DFT results

In3Ga5Se4S4 (Pm), sheet, 2 layers by r²SCAN => electron band mass 0.23 m_0